Computed values

Within r2SCAN+rVV10, Lu2SeS2 in Immm, orthorhombic (temperature: 300) is found to have a κph ∥ c (300 K, BTE, r2SCAN) of 4.83 W/(m K).
Within r2SCAN, Na4Li3Mo3O12Cl in P-43n, cubic is found to have a V/N of 17.6 A^3/atom.
Within r2SCAN, Nb2N in Pnnm is found to have a ρ of 8.22 g/cc, a cohesive energy (E_coh) of 6.90 eV/atom and a Fermi-level density of states of 0.455 per eV per atom. As measured, Nb2N (phase not stated) has a density of 8.08 g/cm³.
pyrite-type CdSe2 was studied in strained cells' stresses (r2SCAN+rVV10), where its longitudinal modulus used as AMSET input equals 91 GPa.
BiMnSnO5 in Pbam was studied in r2SCAN+U, where its enthalpy of formation equals -1.78 eV/atom.
Ag2GeTeSe2 in Cmc2_1, orthorhombic (temperature: 600, bands: hse06, carriers: holes, doping: 19) was studied in r2SCAN's bands fitted to HSE06's (with spin-orbit coupling), where its HSE06+SOC band gap of the bands used equals 0.80 eV.
Within r2SCAN+rVV10, K5InSe4 in Pbca, orthorhombic is found to have a ρ of 2.81 g/cc, an E_hull (compound itself excluded from the hull) of 62 meV atom⁻¹ and a cohesive energy (E_coh) of 3.02 eV/atom.
Within HSE06, ZnBe3Se4 in Pmm2, orthorhombic is found to have a magnetic moment of 0.00 μB per atom.